[r2SCAN molecular dynamics] graphite(0001) slab, one impact of a neutral 48 eV Ar atom, incident along the normal, on a line that passes 0.70 Å from C at the top and 0.72 Å from C at the top, slab at 0 K (remark: not checked against measurements; one trajectory, not a mean): reflected Ar kinetic energy = 8.91 eV, scattered Ar energy normalized to its incident energy = 18.6 %, polar exit angle θf of scattered Ar, measured from the normal = 11 degrees, total scattering angle of reflected Ar with respect to the incident beam direction = 169 degrees